Relaxed structures from a DFT study of these cases:
- N on Si's site with added H near the interface of Si3N4 on Si(001)
- N on Si's site near the interface of Si3N4 on Si(001)

They can include metastable forms and reference structures, such as a clean host or a free molecule. Learned potentials proposed many of the starting structures, and made any amorphous part.

A periodic cell (H18N73Si162, charge -1), relaxed in r2SCAN:
253
Lattice="11.5491 0 0 0 11.5491 0 0.5542 0.4135 28.1478" pbc="T T T"
N 6.854 3.538 0.018
Si 6.551 8.958 0.036
N 11.393 5.042 0.097
N 6.54 10.645 0.11
H 0.11 5.999 0.292
N 4.031 3.94 0.455
N 4.149 0.238 0.567
Si 9.709 0.46 0.792
Si 9.913 4.57 0.979
Si 9.712 8.472 0.959
Si 2.477 3.462 1.143
Si 5.635 3.801 1.206
Si 2.544 11.521 1.233
Si 2.824 7.72 1.331
Si 5.639 11.421 1.404
Si 5.218 7.832 1.545
Si 9.973 2.368 2.211
Si 2.138 5.66 2.352
Si 9.776 6.395 2.378
Si 5.895 5.805 2.505
Si 9.645 10.202 2.48
Si 5.999 1.917 2.568
Si 2.182 9.633 2.58
Si 2.275 1.803 2.703
Si 5.728 9.68 2.922
Si 8.048 2.148 3.716
Si 0.197 6.047 3.703
Si 0.21 2.138 3.786
Si 7.886 6.038 3.77
Si 0.118 9.871 3.768
Si 3.986 5.758 3.894
Si 7.84 9.838 3.946
Si 4.159 1.913 4.053
Si 3.864 9.715 4.229
Si 0.207 4.095 5.111
Si 7.955 4.06 5.108
Si 0.2 7.911 5.147
Si 0.191 0.21 5.196
Si 7.919 0.256 5.222
Si 7.882 7.875 5.235
Si 4.075 3.907 5.303
Si 3.99 7.679 5.334
Si 4.036 0.105 5.498
Si 9.852 4.036 6.512
Si 9.84 7.843 6.548
Si 9.836 0.16 6.599
Si 2.093 4.009 6.565
Si 6.057 3.999 6.557
Si 2.058 7.819 6.623
Si 5.984 7.806 6.615
Si 2.045 0.179 6.693
Si 6.049 0.162 6.69
Si 9.85 2.129 7.916
Si 9.848 5.927 7.924
Si 2.08 2.131 7.991
Si 6.029 2.121 7.989
Si 2.1 5.901 7.972
Si 6.042 5.885 7.968
Si 2.113 9.741 7.98
Si 6.031 9.729 7.982
Si 9.849 9.746 7.951
Si 4.059 2.129 9.295
Si 7.963 2.112 9.335
Si 11.725 2.121 9.349
Si 0.187 5.902 9.328
Si 4.081 5.926 9.276
Si 7.964 5.882 9.347
Si 4.077 9.739 9.302
Si 0.211 9.717 9.353
Si 7.944 9.704 9.356
Si 0.22 11.697 10.627
Si 4.087 11.7 10.582
Si 7.981 11.698 10.626
Si 4.093 4.049 10.677
Si 11.753 4.034 10.738
Si 4.066 7.808 10.694
Si 7.92 7.77 10.746
Si 11.747 7.778 10.737
Si 8.017 3.992 10.78
Si 6.026 0.187 11.911
Si 2.177 11.719 11.932
Si 2.167 4.116 12.034
Si 6.022 4.06 12.05
Si 9.883 11.602 12.013
Si 9.83 7.718 12.122
Si 2.147 7.805 12.082
Si 5.965 7.798 12.109
Si 9.944 3.899 12.23
Si 2.365 2.146 13.22
Si 6.121 2.088 13.292
Si 2.028 9.802 13.286
Si 6.014 9.849 13.283
Si 9.872 9.681 13.385
Si 10.176 1.841 13.493
Si 9.846 5.842 13.603
Si 2.164 5.923 13.583
Si 5.928 5.884 13.582
Si 4.015 10.002 14.473
Si 8.079 1.938 14.557
Si 4.22 2.275 14.66
Si 7.907 9.733 14.681
Si 0.793 1.753 14.846
Si 11.736 9.898 14.764
Si 7.857 5.814 14.952
Si 11.791 5.863 14.981
Si 4.03 5.927 15.111
Si 3.696 0.372 15.834
Si 4.048 8.257 15.943
N 1.876 0.725 15.967
Si 7.924 11.681 16.001
Si 7.916 3.678 16.085
Si 11.753 3.69 16.06
Si 7.758 7.873 16.154
Si 11.79 7.978 16.151
Si 3.991 3.773 16.552
H 9.669 9.805 17.163
Si 9.839 3.082 17.301
Si 9.734 8.306 17.312
Si 2.211 8.734 17.308
Si 5.86 11.738 17.333
Si 9.899 0.602 17.371
Si 5.841 8.556 17.416
Si 0.991 11.786 17.362
Si 6.161 3.214 17.612
Si 1.705 3.242 17.764
N 5.919 10.168 18.131
N 1.727 10.332 18.108
N 6.208 1.55 18.438
N 1.209 1.62 18.491
N 2.75 7.514 18.492
N 5.629 7.414 18.713
H 6.362 6.714 18.778
N 9.804 3.994 18.872
N 6.637 4.335 18.922
H 11.575 7.253 18.883
H 6.631 10.16 18.872
N 1.315 4.506 18.968
N 3.995 5.144 19.415
Si 4.149 6.881 19.365
Si 1.353 7.398 19.5
Si 9.824 11.173 19.535
Si 9.73 8.723 19.632
N 11.02 9.899 19.643
Si 8.214 4.061 19.653
Si 11.306 4.258 19.777
Si 1.15 10.191 19.788
Si 0.607 1.373 20.137
N 8.604 10.063 20.127
Si 6.368 1.698 20.193
Si 5.347 4.328 20.154
Si 2.45 4.939 20.242
N 10.526 0.841 20.473
N 1.689 8.802 20.494
H 9.904 1.626 20.644
N 7.787 2.621 20.611
N 5.068 2.733 20.685
N 0.433 2.944 20.709
N 1.731 6.391 20.781
N 1.526 11.568 20.816
H 3.95 10.265 20.876
N 9.204 7.761 21
N 8.362 5.05 21.071
H 6.027 8.636 21.112
N 4.146 7.207 21.163
N 10.925 5.113 21.278
N 5.943 0.578 21.492
Si 2.574 7.774 21.5
N 5.755 5.121 21.645
H 6.486 5.82 21.576
Si 8.261 9.207 21.612
Si 9.548 6.163 21.676
N 3.05 4.415 21.8
N 6.538 9.21 21.784
N 3.935 10.425 21.885
Si 8.241 3.607 21.991
Si 4.845 1.821 22.139
Si 11.203 3.546 22.076
Si 4.26 5.733 22.19
Si 2.6 11.506 22.218
Si 5.646 10.596 22.292
N 3.13 1.606 22.356
N 9.738 2.833 22.402
H 11.547 8.793 22.463
Si 2.465 3.142 22.821
H 10.979 11.612 22.792
N 11.274 7.996 23.028
N 2.383 8.108 23.091
N 0.785 3.082 23.235
N 8.917 9.549 23.232
N 9.26 6.427 23.416
N 7.933 3.827 23.715
N 5.409 2.052 23.802
Si 9.786 8.098 23.815
N 2.066 10.866 23.804
N 10.859 11.54 23.805
N 8.192 0.964 23.85
Si 9.062 2.442 23.911
N 4.195 5.971 23.902
Si 1.077 7.454 23.905
N 6.014 10.851 24.001
N 1.33 5.813 24.09
H 4.409 7.945 24.229
Si 9.196 11.095 24.166
Si 2.64 9.273 24.298
Si 6.557 0.905 24.435
N 3.056 3.553 24.361
H 0.57 5.303 24.53
Si 8.359 5.343 24.475
Si 2.801 5.226 24.735
N 4.272 8.843 24.683
Si 11.953 2.761 24.849
Si 0.765 11.557 24.767
N 7.015 6.322 24.882
Si 5.468 5.66 25.007
N 10.242 2.53 25.076
Si 4.438 2.815 25.053
N 1.381 8.451 25.304
Si 5.53 9.788 25.279
N 1.263 1.5 25.537
N 10.077 8.409 25.542
N 5.216 4.155 25.778
N 8.786 10.85 25.845
N 11.919 4.098 25.915
N 9.091 4.909 26.006
N 11.863 10.726 26.14
N 6.56 1.029 26.183
Si 11.644 9.046 26.247
N 3.904 1.746 26.304
Si 10.276 3.743 26.251
N 6.964 8.852 26.278
Si 8.802 9.237 26.343
Si 6.744 7.09 26.44
N 2.794 5.348 26.481
N 4.729 10.595 26.52
N 5.168 6.534 26.566
Si 2.288 1.725 26.936
Si 7.986 0.4 27.022
Si 5.021 0.652 26.992
H 4.018 10.056 26.995
Si 4.424 5.073 27.063
Si 1.402 4.586 27.162
H 10.212 3.27 27.631
Si 8.569 5.102 27.678
N 7.767 6.596 27.686
Si 11.987 11.079 27.818
N 9.024 1.327 27.9
N 2.045 3.19 27.938
H 2.991 8.315 28.049
N 11.597 9.248 28.016
N 2.029 11.886 27.991
H 7.753 2.986 28.111
H 8.361 7.326 28.069
N 8.835 9.011 28.055

A periodic cell (H18N73Si162, charge -1), relaxed in r2SCAN:
253
Lattice="11.5491 0 0 0 11.5491 0 0.5542 0.4135 28.1478" pbc="T T T"
N 6.859 3.537 0.022
Si 6.563 8.953 0.03
N 11.398 5.036 0.092
N 6.554 10.64 0.114
H 0.105 5.999 0.278
N 4.036 3.948 0.454
N 4.155 0.225 0.565
Si 9.716 0.461 0.787
Si 9.727 8.475 0.947
Si 9.918 4.565 0.978
Si 2.48 3.467 1.14
Si 5.638 3.803 1.208
Si 2.546 11.521 1.231
Si 2.824 7.721 1.336
Si 5.645 11.414 1.406
Si 5.222 7.832 1.545
Si 9.969 2.367 2.217
Si 2.134 5.662 2.359
Si 9.776 6.393 2.378
Si 5.891 5.806 2.516
Si 9.645 10.197 2.479
Si 5.993 1.917 2.574
Si 2.174 9.635 2.583
Si 2.272 1.807 2.701
Si 5.726 9.676 2.929
Si 8.038 2.152 3.729
Si 0.189 6.045 3.715
Si 0.205 2.137 3.792
Si 7.882 6.041 3.782
Si 0.108 9.865 3.78
Si 3.978 5.762 3.905
Si 7.838 9.833 3.955
Si 4.151 1.921 4.061
Si 3.855 9.718 4.232
Si 0.193 4.093 5.125
Si 7.941 4.065 5.13
Si 0.175 0.209 5.203
Si 7.905 0.255 5.232
Si 0.176 7.907 5.168
Si 4.061 3.914 5.32
Si 3.966 7.685 5.347
Si 7.863 7.872 5.26
Si 4.017 0.109 5.501
Si 9.84 4.035 6.535
Si 9.82 0.158 6.613
Si 2.075 4.011 6.584
Si 6.037 4.013 6.586
Si 2.033 7.821 6.643
Si 5.951 7.813 6.638
Si 9.816 7.832 6.585
Si 2.025 0.181 6.701
Si 6.026 0.168 6.696
Si 9.83 2.124 7.937
Si 2.054 2.128 8.006
Si 5.998 2.122 8.003
Si 2.069 5.902 7.996
Si 5.998 5.9 8.01
Si 9.823 5.912 7.973
Si 2.079 9.749 7.997
Si 5.989 9.743 7.999
Si 9.819 9.75 7.974
Si 4.026 2.124 9.316
Si 7.933 2.112 9.344
Si 4.029 5.924 9.327
Si 4.034 9.755 9.328
Si 11.704 2.115 9.375
Si 7.919 5.889 9.389
Si 11.721 5.895 9.378
Si 7.901 9.721 9.371
Si 11.729 9.724 9.379
Si 4.03 0.161 10.627
Si 7.929 0.162 10.651
Si 4.02 4.026 10.719
Si 4.029 7.829 10.725
Si 11.736 11.697 10.667
Si 7.915 3.978 10.803
Si 11.73 4.013 10.783
Si 7.905 7.8 10.769
Si 11.738 7.793 10.772
Si 5.971 0.177 11.947
Si 9.834 11.634 12.034
Si 2.125 11.714 12.002
Si 2.129 4.035 12.133
Si 5.92 3.984 12.112
Si 2.129 7.828 12.144
Si 5.946 7.779 12.111
Si 9.851 3.969 12.194
Si 9.821 7.805 12.154
Si 6.045 9.818 13.281
Si 9.902 1.95 13.44
Si 5.864 2.017 13.416
Si 2.157 2.062 13.407
Si 2.061 9.829 13.393
Si 9.918 9.764 13.465
Si 2.15 5.913 13.596
Si 5.893 5.852 13.568
Si 9.795 5.903 13.575
Si 4.1 9.93 14.529
Si 7.87 1.958 14.586
Si 7.922 9.728 14.698
Si 0.312 1.971 14.822
Si 3.964 2.021 14.918
Si 7.82 5.818 14.93
Si 11.742 6.004 14.928
Si 11.794 10.054 14.914
Si 4.037 5.832 15.107
Si 4.205 8.119 15.91
Si 11.648 3.932 16.039
Si 7.887 11.678 16.001
Si 7.836 3.715 16.095
Si 7.823 7.845 16.154
Si 11.862 8.043 16.157
Si 3.836 11.572 16.222
Si 3.925 3.724 16.608
Si 0.647 0.56 16.743
N 2.249 11.244 17.004
H 9.625 9.806 17.124
Si 9.784 0.712 17.334
Si 9.783 3.181 17.285
Si 9.798 8.319 17.289
Si 2.401 8.56 17.255
Si 5.97 11.633 17.428
Si 5.947 8.475 17.456
Si 6.127 3.183 17.647
Si 1.628 3.375 17.696
N 2.222 10.175 18.034
N 1.005 1.781 18.25
N 6.085 10.063 18.22
N 6.244 1.514 18.471
N 2.803 7.377 18.473
H 6.369 6.543 18.714
N 5.694 7.304 18.716
N 9.781 4.039 18.871
N 6.62 4.319 18.94
N 1.289 4.599 18.948
H 11.601 7.272 18.864
H 6.86 10.03 18.894
N 3.996 5.094 19.439
Si 4.197 6.815 19.367
N 11.178 9.955 19.396
Si 9.93 11.191 19.436
Si 1.391 7.389 19.466
Si 9.881 8.738 19.592
Si 1.336 10.24 19.595
Si 8.206 4.08 19.662
Si 11.301 4.282 19.758
Si 0.646 1.416 19.952
N 8.778 10.069 20.108
Si 6.405 1.692 20.215
Si 5.345 4.301 20.186
Si 2.432 4.956 20.252
N 10.612 0.834 20.405
N 1.756 8.835 20.393
H 9.976 1.595 20.628
N 7.809 2.636 20.618
N 0.471 2.953 20.647
N 1.664 11.642 20.612
N 5.09 2.709 20.701
N 1.735 6.425 20.79
H 4.02 10.27 20.82
N 9.316 7.775 20.967
H 6.128 8.676 21.019
N 8.375 5.07 21.079
N 4.172 7.199 21.146
N 10.945 5.098 21.277
N 5.995 0.58 21.514
Si 2.607 7.814 21.45
H 6.496 5.795 21.591
Si 8.357 9.22 21.571
N 5.758 5.106 21.666
Si 9.588 6.169 21.666
N 6.625 9.238 21.71
N 3.046 4.426 21.804
N 3.978 10.427 21.829
Si 11.239 3.514 22.037
Si 8.281 3.613 21.989
Si 2.632 11.522 22.12
Si 4.877 1.808 22.154
Si 4.263 5.74 22.189
Si 5.694 10.586 22.268
N 3.162 1.606 22.351
N 9.77 2.812 22.383
H 11.568 8.805 22.461
Si 2.491 3.136 22.814
H 10.988 11.636 22.775
N 11.298 7.999 23.014
N 2.398 8.135 23.042
N 0.81 3.063 23.211
N 8.957 9.554 23.215
N 9.282 6.436 23.408
N 7.975 3.827 23.708
N 2.071 10.88 23.722
N 5.432 2.047 23.813
Si 9.813 8.101 23.807
N 10.876 11.556 23.788
N 8.214 0.962 23.851
Si 9.094 2.436 23.899
N 4.204 5.982 23.903
Si 1.111 7.462 23.872
N 6.044 10.836 23.985
N 1.354 5.822 24.074
H 4.407 7.943 24.218
Si 2.657 9.298 24.247
Si 9.22 11.096 24.159
Si 6.579 0.893 24.431
N 3.078 3.553 24.356
H 0.581 5.321 24.5
Si 8.383 5.346 24.468
N 4.284 8.855 24.65
Si 2.816 5.227 24.73
Si 0.795 11.567 24.731
Si 11.977 2.764 24.831
N 7.033 6.318 24.877
Si 5.481 5.663 25.001
N 10.269 2.532 25.067
Si 4.456 2.815 25.055
N 1.409 8.468 25.268
Si 5.544 9.784 25.264
N 1.291 1.505 25.519
N 10.101 8.412 25.532
N 5.229 4.16 25.776
N 8.81 10.848 25.842
N 11.941 4.105 25.894
N 9.109 4.908 26.004
N 11.902 10.733 26.112
N 6.573 1.013 26.179
Si 10.301 3.746 26.24
Si 11.672 9.054 26.22
N 3.923 1.748 26.307
N 6.98 8.85 26.272
Si 8.823 9.234 26.337
Si 6.761 7.088 26.434
N 2.806 5.352 26.476
N 4.74 10.59 26.506
N 5.181 6.54 26.559
Si 2.302 1.729 26.928
Si 5.032 0.643 26.989
H 4.014 10.054 26.963
Si 7.999 11.943 27.02
Si 4.435 5.079 27.059
Si 1.413 4.588 27.152
H 10.249 3.272 27.622
Si 8.578 5.095 27.675
N 7.778 6.591 27.685
Si 11.999 11.086 27.794
N 9.031 1.33 27.897
N 2.053 3.192 27.931
N 8.847 9.006 28.048
N 11.606 9.26 27.993
N 2.038 11.891 27.983
H 7.754 2.983 28.115
H 8.376 7.32 28.065
H 2.989 8.312 28.055

A periodic cell (H18N73Si162, net moment 1 μB), relaxed in r2SCAN:
253
Lattice="11.5491 0 0 0 11.5491 0 0.5542 0.4135 28.1478" pbc="T T T"
N 6.855 3.539 0.02
Si 6.551 8.96 0.038
N 11.397 5.042 0.102
N 6.542 10.647 0.114
H 0.103 6.006 0.283
N 4.032 3.942 0.458
N 4.15 0.241 0.571
Si 9.71 0.461 0.793
Si 9.914 4.571 0.98
Si 9.712 8.474 0.962
Si 2.478 3.463 1.145
Si 5.636 3.802 1.207
Si 2.545 11.522 1.236
Si 2.825 7.722 1.331
Si 5.64 11.422 1.407
Si 5.218 7.834 1.546
Si 9.975 2.37 2.211
Si 2.138 5.661 2.351
Si 9.776 6.397 2.378
Si 5.895 5.806 2.505
Si 9.645 10.205 2.482
Si 6 1.919 2.569
Si 2.183 9.634 2.581
Si 2.277 1.804 2.706
Si 5.728 9.681 2.924
Si 8.049 2.15 3.715
Si 0.197 6.049 3.701
Si 0.212 2.139 3.785
Si 7.886 6.04 3.769
Si 0.118 9.872 3.767
Si 3.987 5.759 3.894
Si 7.84 9.839 3.946
Si 4.162 1.916 4.055
Si 3.865 9.716 4.231
Si 0.207 4.097 5.108
Si 7.955 4.063 5.106
Si 0.2 7.913 5.144
Si 0.192 0.212 5.193
Si 7.919 0.258 5.22
Si 7.882 7.876 5.234
Si 4.077 3.911 5.304
Si 3.992 7.679 5.335
Si 4.037 0.107 5.498
Si 9.853 4.038 6.508
Si 9.839 7.843 6.545
Si 9.837 0.162 6.596
Si 2.093 4.011 6.562
Si 6.06 4.003 6.558
Si 2.058 7.82 6.62
Si 5.987 7.808 6.617
Si 2.044 0.182 6.689
Si 6.051 0.164 6.688
Si 9.849 2.132 7.91
Si 9.848 5.928 7.921
Si 9.848 9.748 7.945
Si 2.08 2.134 7.986
Si 6.03 2.124 7.984
Si 2.099 5.903 7.969
Si 6.047 5.887 7.972
Si 2.114 9.743 7.974
Si 6.031 9.732 7.98
Si 4.059 2.134 9.288
Si 7.964 2.116 9.328
Si 11.724 2.127 9.341
Si 0.185 5.902 9.323
Si 4.08 5.927 9.27
Si 0.21 9.719 9.344
Si 4.076 9.743 9.297
Si 7.971 5.878 9.352
Si 7.945 9.706 9.353
Si 4.089 0.157 10.575
Si 0.219 11.7 10.612
Si 7.974 11.703 10.618
Si 11.753 4.036 10.734
Si 4.097 4.052 10.67
Si 4.071 7.811 10.685
Si 7.915 7.773 10.742
Si 11.744 7.782 10.728
Si 8.018 3.985 10.787
Si 2.172 0.196 11.916
Si 6.022 0.192 11.909
Si 2.171 4.124 12.021
Si 9.883 11.623 11.995
Si 6.019 4.058 12.051
Si 9.83 7.711 12.115
Si 2.146 7.789 12.066
Si 5.964 7.793 12.107
Si 9.953 3.899 12.234
Si 2.365 2.164 13.214
Si 2.088 9.813 13.244
Si 6.107 2.088 13.297
Si 6.018 9.847 13.269
Si 9.808 9.703 13.351
Si 10.166 1.837 13.5
Si 9.839 5.843 13.606
Si 2.173 5.921 13.579
Si 5.927 5.882 13.582
Si 4.035 9.993 14.479
Si 8.066 1.941 14.561
Si 11.748 9.633 14.614
Si 4.206 2.276 14.669
Si 7.884 9.732 14.695
Si 0.784 1.797 14.833
Si 7.853 5.81 14.955
Si 11.795 5.848 14.964
Si 4.033 5.922 15.112
Si 3.66 0.361 15.816
N 1.791 0.662 15.908
Si 4.052 8.246 15.945
Si 7.902 11.684 16.001
Si 7.907 3.678 16.09
Si 11.744 3.706 16.074
Si 7.756 7.867 16.157
Si 11.797 7.914 16.212
Si 3.988 3.779 16.561
H 9.7 9.802 17.132
Si 9.831 3.082 17.303
Si 9.724 8.307 17.322
Si 2.229 8.739 17.321
Si 5.844 11.736 17.348
Si 9.889 0.596 17.361
Si 5.841 8.553 17.426
Si 0.993 11.799 17.375
Si 6.157 3.214 17.621
Si 1.709 3.259 17.77
N 5.91 10.166 18.137
N 1.725 10.338 18.101
N 6.204 1.547 18.439
N 1.219 1.625 18.483
N 2.753 7.517 18.495
N 5.63 7.41 18.714
H 6.365 6.712 18.784
N 9.801 3.988 18.87
N 6.634 4.334 18.924
H 11.583 7.258 18.883
H 6.601 10.16 18.898
N 1.314 4.514 18.969
N 3.993 5.143 19.414
Si 4.151 6.879 19.375
Si 1.357 7.401 19.51
Si 9.829 11.169 19.535
Si 9.73 8.726 19.642
N 11.026 9.898 19.636
Si 8.211 4.06 19.657
Si 11.303 4.26 19.781
Si 1.154 10.194 19.794
Si 0.613 1.377 20.14
N 8.609 10.067 20.127
Si 6.366 1.696 20.202
Si 5.344 4.327 20.161
Si 2.45 4.94 20.251
N 10.529 0.848 20.453
N 1.698 8.806 20.493
H 9.907 1.628 20.647
N 7.787 2.619 20.609
N 5.066 2.732 20.686
N 0.439 2.947 20.706
N 1.733 6.395 20.786
N 1.53 11.572 20.814
H 3.956 10.281 20.874
N 9.202 7.76 20.996
N 8.363 5.049 21.071
H 6.022 8.627 21.126
N 4.149 7.208 21.164
N 10.925 5.113 21.276
N 5.942 0.577 21.494
Si 2.579 7.78 21.508
N 5.755 5.123 21.645
H 6.49 5.816 21.58
Si 8.26 9.209 21.618
Si 9.548 6.164 21.68
N 3.053 4.416 21.803
N 6.539 9.213 21.782
N 3.936 10.425 21.885
Si 8.244 3.604 21.994
Si 4.845 1.821 22.146
Si 11.206 3.545 22.078
Si 4.263 5.733 22.198
Si 2.603 11.506 22.227
Si 5.645 10.595 22.3
N 3.13 1.608 22.356
N 9.741 2.826 22.397
H 11.55 8.81 22.49
Si 2.468 3.142 22.827
H 10.984 11.606 22.797
N 11.275 7.995 23.027
N 2.383 8.111 23.095
N 0.787 3.082 23.235
N 8.921 9.55 23.231
N 9.261 6.427 23.416
N 7.938 3.827 23.713
N 5.41 2.053 23.805
Si 9.788 8.098 23.821
N 2.066 10.866 23.806
N 10.86 11.539 23.808
N 8.193 0.964 23.85
Si 9.066 2.441 23.912
N 4.197 5.973 23.906
Si 1.077 7.454 23.909
N 6.015 10.851 24.004
N 1.332 5.813 24.089
H 4.408 7.944 24.237
Si 9.197 11.096 24.17
Si 2.641 9.273 24.306
Si 6.559 0.905 24.439
N 3.059 3.555 24.365
H 0.573 5.304 24.534
Si 8.36 5.343 24.478
Si 2.802 5.228 24.741
N 4.274 8.846 24.686
Si 0.766 11.559 24.773
Si 11.956 2.763 24.852
N 7.017 6.324 24.883
Si 5.47 5.662 25.012
N 10.246 2.533 25.075
Si 4.44 2.816 25.059
N 1.38 8.452 25.307
Si 5.531 9.789 25.285
N 1.266 1.502 25.539
N 10.077 8.411 25.544
N 5.218 4.157 25.781
N 8.786 10.851 25.848
N 11.922 4.101 25.915
N 9.092 4.91 26.007
N 11.865 10.727 26.144
N 6.561 1.031 26.185
N 3.906 1.748 26.307
Si 10.278 3.745 26.253
N 6.965 8.854 26.281
Si 11.644 9.048 26.252
Si 8.802 9.239 26.347
Si 6.746 7.092 26.443
N 2.795 5.351 26.484
N 4.73 10.597 26.523
N 5.169 6.536 26.567
Si 2.289 1.727 26.94
Si 7.987 0.402 27.026
Si 5.021 0.654 26.996
H 4.019 10.058 27
Si 4.426 5.075 27.066
Si 1.403 4.587 27.165
H 10.215 3.271 27.633
Si 8.57 5.103 27.68
N 7.768 6.597 27.689
Si 11.989 11.08 27.822
N 9.026 1.329 27.903
N 2.046 3.191 27.941
H 2.992 8.318 28.05
N 11.598 9.249 28.02
N 2.03 11.888 27.995
H 7.755 2.986 28.113
H 8.364 7.327 28.071
N 8.835 9.013 28.058
